Computed values

crystal & case & functional & remark & result \\
\hline
(112) slab of tetragonal MoSi$_{2}$ with one F atom substituted at the Mo site 1.1 Å below its Si-terminated surface & F displaced from the lattice site after relaxation & BEEF-vdW on rescaled rev-vdW-DF2 geometries & the same calculation in rev-vdW-DF2 missed its lab check on pure metals; metastable, as the impurity lies over 1 eV lower away from the site & formation energy of substitutional F on the Mo site relative to HF(g) − 1/2 H$_{2}$(g) and Mo(s) 2.69 eV; E$_{segr}$ from a like site at 5.0 Å depth to this site (negative if exothermic) -1.87 eV \\
(112) slab of tetragonal WSi$_{2}$ with one Br atom substituted at the W site 3.1 Å below its Si-terminated surface & Br displaced from the lattice site after relaxation & r²SCAN+rVV10 on rescaled rev-vdW-DF2 geometries & the same calculation in rev-vdW-DF2 missed its lab check on pure metals; metastable, as a structure with a displaced host atom lies over 1 eV lower & formation energy of substitutional Br on the W site relative to HBr(g) − 1/2 H$_{2}$(g) and W(s) 6.26 eV \\
substitutional Ag on the Ta site in amorphous Ta$_{4}$N$_{5}$ & averaged over sites & RPBE on r²SCAN geometries & not checked against measurements; a learned potential made the glass & site-substitution energy against elemental bulk Ag and Ta 2.70 eV \\
substitutional Cu on the Ru site in amorphous Ru$_{70}$Ta$_{30}$ & averaged over sites & PBEsol on r²SCAN geometries & not checked against measurements; a learned potential made the glass & site-substitution energy against elemental bulk Cu and Ru 0.31 eV \\
Cu_Si defect 0.3 Å beneath the Ni/Si-terminated (111) surface of NiSi & indices refer to a cell with b < a < c & rev-vdW-DF2 & this method missed its lab check on pure metals & substitution energy of Cu for Si relative to bulk Cu and bulk Si 1.11 eV; E$_{segr}$ from a like site at 4.9 Å depth to this site (negative if exothermic) -0.12 eV \\
Cl_Si defect 3.8 Å beneath the Co/Si-terminated (110) surface of CoSi$_{2}$ & - & BEEF-vdW on rescaled rev-vdW-DF2 geometries & the same calculation in rev-vdW-DF2 missed its lab check on pure metals & formation energy of substitutional Cl on the Si site relative to HCl(g) − 1/2 H$_{2}$(g) and Si(s) 3.33 eV \\
Ag_Ir defect 0.3 Å beneath the Al/Ir-terminated (110) surface of IrAl & - & RPBE on rescaled rev-vdW-DF2 geometries & the same calculation in rev-vdW-DF2 missed its lab check on pure metals & substitution energy of Ag for Ir relative to bulk Ag and bulk Ir 0.75 eV; E$_{segr}$ from a like site at 4.4 Å depth to this site (negative if exothermic) -1.49 eV \\
B in place of one Rh atom in the top plane of the Rh(110) surface & B relaxes off the site & r²SCAN+rVV10 on rescaled rev-vdW-DF2 geometries & the same calculation in rev-vdW-DF2 missed its lab check on pure metals & substitutional incorporation energy (B source: gaseous BH$_{3}$ minus 3/2 H$_{2}$, Rh sink: crystalline Rh) -1.48 eV; E$_{segr}$ from a like site at 5.2 Å depth to this site (negative if exothermic) -1.40 eV \\
C in place of one Sc atom 4.8 Å below the Sc-terminated ScSi(010) surface & axes c < a < b, C relaxes off the site & rev-vdW-DF2 & this method missed its lab check on pure metals; run without spin, though it may be magnetic; metastable, as the impurity lies lower away from the site & C-on-Sc formation energy E$_{form}$ (chemical potentials: gas-phase CH$_{4}$ − 2 H$_{2}$ for C, elemental solid for Sc) 5.94 eV \\
substitutional Rh on the Nb site in amorphous Ni$_{60}$Nb$_{40}$ & averaged over sites & r²SCAN & not checked against measurements; a learned potential made the glass; only 2 sites gave a value & site-substitution energy against elemental bulk Rh and Nb -0.34 eV \\
substitutional S at a top-layer Si site of the Si-terminated IrSi(011) surface & indices refer to a cell with b < a < c & rev-vdW-DF2 & this method missed its lab check on pure metals & E$_{f}$(S_Si) referenced to H$_{2}$S(g) − H$_{2}$(g) and solid Si -0.03 eV \\
single substitutional F impurity in the surface plane of Pt(111) & F displaced from the lattice site after relaxation & RPBE on rescaled rev-vdW-DF2 geometries & the same calculation in rev-vdW-DF2 missed its lab check on pure metals & formation energy of substitutional F on the Pt site relative to HF(g) − 1/2 H$_{2}$(g) and Pt(s) 1.59 eV; E$_{segr}$ from a like site at 4.6 Å depth to this site (negative if exothermic) -1.66 eV \\
single substitutional Ni impurity in the surface plane of Cu(100) & - & RPBE on rescaled rev-vdW-DF2 geometries & the same calculation in rev-vdW-DF2 missed its lab check on pure metals; run without spin, though it may be magnetic & Ni-for-Cu replacement energy (reference states: ferromagnetic solid for Ni, elemental solid for Cu) 0.35 eV; E$_{segr}$ from a like site at 5.4 Å depth to this site (negative if exothermic) 0.36 eV \\
single substitutional In impurity in the surface plane of Ta(110) & - & r²SCAN+rVV10 on rescaled rev-vdW-DF2 geometries & the same calculation in rev-vdW-DF2 missed its lab check on pure metals & substitutional incorporation energy (In source: gaseous InH$_{3}$ minus 3/2 H$_{2}$, Ta sink: crystalline Ta) -3.17 eV; E$_{segr}$ from a like site at 4.6 Å depth to this site (negative if exothermic) -1.09 eV \\
Zr in place of one Cu atom 1.0 Å below the Al-terminated θ-CuAl2(001) surface & Zr relaxes off the site & rev-vdW-DF2 & this method missed its lab check on pure metals; a whole plane shifted sideways, so it may depend on the slab's size & substitution energy of Zr for Cu relative to bulk Zr and bulk Cu 0.45 eV \\
single Br-for-Al substitution 2.1 Å under the mixed Al–Ni termination of NiAl(110) & - & BEEF-vdW on rescaled rev-vdW-DF2 geometries & the same calculation in rev-vdW-DF2 missed its lab check on pure metals & formation energy of substitutional Br on the Al site relative to HBr(g) − 1/2 H$_{2}$(g) and Al(s) 4.43 eV; E$_{segr}$ from a like site at 4.2 Å depth to this site (negative if exothermic) -0.09 eV \\
single Mg-for-Al substitution 2.2 Å under the mixed Al–Rh termination of RhAl(110) & - & RPBE on rescaled rev-vdW-DF2 geometries & the same calculation in rev-vdW-DF2 missed its lab check on pure metals & substitution energy of Mg for Al relative to bulk Mg and bulk Al 0.98 eV; E$_{segr}$ from a like site at 4.3 Å depth to this site (negative if exothermic) 0.19 eV \\
single silver atom substituted into the aluminum lattice 4.7 Å beneath the (111) face & - & rev-vdW-DF2 & this method missed its lab check on pure metals & substitution energy of Ag for Al relative to bulk Ag and bulk Al 0.10 eV \\
Ag in place of one Ru atom 3.0 Å below the Ru(10-10) surface & - & RPBE on rescaled rev-vdW-DF2 geometries & the same calculation in rev-vdW-DF2 missed its lab check on pure metals & substitution energy of Ag for Ru relative to bulk Ag and bulk Ru 1.94 eV; E$_{segr}$ from a like site at 4.6 Å depth to this site (negative if exothermic) 0.16 eV \\
substitutional Cu at a lattice site 4.6 Å below the stepped Ir(211) surface & - & rev-vdW-DF2 & this method missed its lab check on pure metals & substitution energy of Cu for Ir relative to bulk Cu and bulk Ir 0.59 eV \\
single platinum atom substituted into the molybdenum lattice 1.4 Å beneath the (100) face & - & rev-vdW-DF2 & this method missed its lab check on pure metals & substitution energy of Pt for Mo relative to bulk Pt and bulk Mo 0.06 eV; E$_{segr}$ from a like site at 4.6 Å depth to this site (negative if exothermic) -0.09 eV \\
Ni_Si in PtSi(011) (Si termination, depth 3.1 Å) & cell edges b₀ < a₀ < c₀, Ni sits off the site in the optimized structure & rev-vdW-DF2 & this method missed its lab check on pure metals & Ni-for-Si replacement energy (reference states: ferromagnetic solid for Ni, elemental solid for Si) 1.15 eV; E$_{segr}$ from a like site at 5.1 Å depth to this site (negative if exothermic) 0.18 eV \\
O_Ti defect 5.1 Å beneath the Si/Ti-terminated (0001) surface of Ti$_{5}$Si$_{3}$ & O displaced from the lattice site after relaxation & BEEF-vdW on rescaled rev-vdW-DF2 geometries & the same calculation in rev-vdW-DF2 missed its lab check on pure metals; metastable, as the impurity lies lower away from the site & E$_{f}$(O_Ti) referenced to H$_{2}$O(g) − H$_{2}$(g) and solid Ti 0.45 eV \\
substitutional W on the Zr site in amorphous Zr$_{41}$Si$_{11}$N$_{48}$ & averaged over sites & RPBE on r²SCAN geometries & not checked against measurements; a learned potential made the glass & site-substitution energy against elemental bulk W and Zr 2.81 eV \\